rev-vdW-DF2//r2SCAN+rVV10 predicts that the reaction La-O-H* + Zr(NMe2)4 → La-O-Zr(NMe2)3* + HNMe2 (next cycle's ligand exchange; following O-H* + LaCp3 → O-La(C5H5)2* + CpH and then O-La(C5H5)2* + H2O → O-La(C5H5)(OH)* + CpH and then O-La(C5H5)(OH)* + H2O → O-La(OH)2* + CpH; the grafted La is bonded to two O and two OH of the surface) on low-cristobalite SiO$_2$(101) carrying 4.9 single (Q³) SiOH groups per 100 Å² (computational cell spanning 1.63 nm^2) (remark: r2SCAN+rVV10 missed its lab check on barriers; a barrierless path may exist; a lower path may exist; other bonds change too; the starting surface has a lower form) has a ΔE‡ relative to the adsorbed reactants of 0.84 eV.